At the r2SCAN+D3(BJ)-ATM level, ScLuY2O6 (space group P2_1/c, no. 14) (remark: doubtful) shows a hole effective mass (harmonic mean over directions) of 1.376 m₀.
At the WC level, ordered MgSe0.8Te0.2 (space group I-4m2, no. 119) shows a hole effective mass (harmonic mean over directions) of 0.702 m₀.
At the LDA+U level, LiFeSn2O6 (space group C2/c) (remark: not the ground state; doubtful) shows a hole effective mass (harmonic mean over directions) of 3.233 m₀.
According to r2SCAN+D3(BJ), V2BaF12 (space group P1, no. 1) (remark: doubtful) has a hole effective mass (harmonic mean over directions) of 7.602 m₀.
According to HSE06 hybrid DFT, RhAsP (space group P2_1, no. 4) (remark: doubtful) has a hole effective mass (harmonic mean over directions) of 0.433 m₀.
According to DFT-LDA, TlLi2AsSe2S2 (space group Fmm2, no. 42) has a hole effective mass (harmonic mean over directions) of 0.384 m₀, a maximum zone-centre vibrational frequency of the computational cell of 384.9 1/cm and a ΔH_mix relative to Li2TlAsS4 (I-42m) and Li2TlAsSe4 (I-42m) of -2.941 meV atom⁻¹.
At the DFT (PBEsol) level, ordered CdSe0.5S0.5 (space group Pmc2_1, no. 26) shows a hole effective mass (harmonic mean over directions) of 0.250 m₀.
At the DFT (PBEsol) level, Mg2Hg2ZnCd3S8 (space group Pm) (remark: doubtful: it relaxed to a cell whose proportions differ from the given one's by over 8%) shows a hole effective mass (harmonic mean over directions) of 0.349 m₀ and a ΔH_mix relative to MgHgZn2S4 (R3m) and MgHgCd2S4 (R3m) of 1.647 meV atom⁻¹.
At the PBEsol+D3(BJ) level, a 2D sheet of SnGeS2Se2 (space group Cm, no. 8) (1-layer-thick film) shows a hole effective mass (harmonic mean over directions) of 0.459 m₀.
At the vdW-DF-C09 level, CdZnLi8N4 (space group P2/m, no. 10) shows a hole effective mass (harmonic mean over directions) of 1.153 m₀.
At the DFT (PBEsol) level, Na3Ba2CaSb2Bi (space group Amm2, no. 38) shows a hole effective mass (harmonic mean over directions) of 0.242 m₀ and a ΔH_mix relative to Na3Ba3Sb2Bi (P-62m) and Na3Ca3Sb2Bi (P-62m) of 2.510 meV atom⁻¹.
According to rVV10, a 2D sheet of PbGe2Br6 (space group C2/m, no. 12) (thickness of 2 layers) (remark: doubtful) has a hole effective mass (harmonic mean over directions) of 1.401 m₀.
According to r2SCAN+rVV10, CaH2PbO2Br2 (space group Cm, no. 8) has a hole effective mass (harmonic mean over directions) of 1.661 m₀.
According to r2SCAN+rVV10, cobalt phosphosulfide (space group Pmn2_1, no. 31) has a hole effective mass (harmonic mean over directions) of 0.373 m₀.
At the HSE06 hybrid DFT level, Cu4Sr4SOSe2F4 (space group I4mm, no. 107) (remark: doubtful) shows a hole effective mass (harmonic mean over directions) of 0.898 m₀.
At the r2SCAN meta-GGA level, Au2NaCs3As2 (space group Pm, no. 6) (remark: doubtful) shows a hole effective mass (harmonic mean over directions) of 2.821 m₀.